DFT results

With HSE06 hybrid DFT, we obtain for Ag1 Co1 Cu4(110) (P4mm, tetragonal) (slab thickness = 5.5 Å) a N(E) within ~0.2 eV of E<sub>F</sub> of 0.258 states/eV per atom and a largest on-site spin moment of 2.074 Bohr magnetons. With r2SCAN meta-GGA, we obtain for a (010) film of Ru3Ga2Al (about 13 Å thick ({110} on the underlying cubic axes), with Si for the outermost Ga) a N(E) within ~0.2 eV of E<sub>F</sub> of 0.681 states/eV per atom. With r2SCAN meta-GGA, we obtain for ErCu2Si2 (I4/mmm) a N(E) within ~0.2 eV of E<sub>F</sub> of 1.131 states/eV per atom, a spin polarization around the Fermi energy of -77.95 % and a largest on-site spin moment of 2.621 Bohr magnetons. With HSE06 hybrid DFT, we obtain for In2 Pt1 Sc1(001) (Cmcm, orthorhombic) (slab thickness = 11.4 Å) a N(E) within ~0.2 eV of E<sub>F</sub> of 0.443 states/eV per atom. When Fe0.6Ni0.4 (alloy, Fm-3m) is measured, the ordered moment is 2.44 μB (polycrystal, for Fe, 298 K, disordered, neutron scattering). Calculations on Fe3 Ni2 (Pmna, orthorhombic) with r2SCAN+rVV10 yield a N(E) within ~0.2 eV of E<sub>F</sub> of 0.649 states/eV per atom, a spin polarization around the Fermi energy of -57.97 % and a largest on-site spin moment of 2.935 Bohr magnetons. With HSE06 hybrid DFT, we obtain for As1 S5 Sc6(010) (C2/m, monoclinic) (slab thickness = 5.5 Å) a N(E) within ~0.2 eV of E<sub>F</sub> of 0.348 states/eV per atom. Calculations on Ge2 Mn1 V1 Zr2(001) (P-4m2, tetragonal) (slab thickness = 14.1 Å) with DFT (PBEsol) yield a N(E) within ~0.2 eV of E<sub>F</sub> of 0.955 states/eV per atom, a spin polarization around the Fermi energy of -0.28 % and a largest on-site spin moment of 1.974 Bohr magnetons. Calculations on Ca1 O4 (P2/m, monoclinic) with r2SCAN meta-GGA yield a N(E) within ~0.2 eV of E<sub>F</sub> of 0.866 states/eV per atom. With r2SCAN+SOC, we obtain for ordered SrMg<sub>0.5</sub>Zn<sub>0.5</sub>(11-20) (R3m, rhombohedral) (slab thickness = 4.7 Å) a N(E) within ~0.2 eV of E<sub>F</sub> of 1.014 states/eV per atom. With r2SCAN meta-GGA, we obtain for Ag1 Mo5(100) (P2/m, monoclinic) (slab thickness = 5.3 Å) a N(E) within ~0.2 eV of E<sub>F</sub> of 0.766 states/eV per atom. Calculations on Ba1 Ge2 Pd1 (R-3m, rhombohedral) with r2SCAN+SOC yield a N(E) within ~0.2 eV of E<sub>F</sub> of 0.342 states/eV per atom and an average electron speed at the Fermi level of 5.772 10⁵ m/s. With r2SCAN meta-GGA, we obtain for the (010) surface of TiHf2NbO8 (Cmmm) (10.2 Å film) a N(E) within ~0.2 eV of E<sub>F</sub> of 0.124 states/eV per atom, a spin polarization around the Fermi energy of 99.24 % and a largest on-site spin moment of 0.676 Bohr magnetons. Calculations on Mg1 Ni1 Sn2(100) (Cmmm, orthorhombic) (slab thickness = 9.2 Å) with HSE12s (remark: doubtful) yield a N(E) within ~0.2 eV of E<sub>F</sub> of 0.443 states/eV per atom. With DFT (PBEsol), we obtain for Mo1 V2(110) (I4/mmm, tetragonal) (slab thickness = 8.5 Å) a N(E) within ~0.2 eV of E<sub>F</sub> of 1.109 states/eV per atom. Calculations on a (010)-oriented slab of Cr1 Ir1 Ni1 (ca. 8 Å thick, in the ordered crystal's own setting, outermost Cr sites occupied by V) with MS1 yield a N(E) within ~0.2 eV of E<sub>F</sub> of 0.954 states/eV per atom. Calculations on a (100)-oriented slab of Cu1 Sb2 Yb1 (approximately 13 Å thick, with Lu on the outermost Yb sites) with DFT (PBEsol) (remark: doubtful) yield a N(E) within ~0.2 eV of E<sub>F</sub> of 0.790 states/eV per atom.